r²SCAN gives elemental ruthenium (space group Fm-3m) ((111) equi-biaxial tensile straining with free Poisson relaxation perpendicular to the plane) (remark: run without spin, though a magnetic state lies lower at the highest stress; past the first instability in r2SCAN) a volume change (at 4% biaxial strain) of 6.3 %, a volume change (at 6% biaxial strain) of 9.4 %, a volume change (at 8% biaxial strain) of 12.4 %, a volume change (at 10% biaxial strain) of 15.4 %, a volume change (at 12% biaxial strain) of 18.2 % and a volume change (at 14% biaxial strain) of 20.5 %.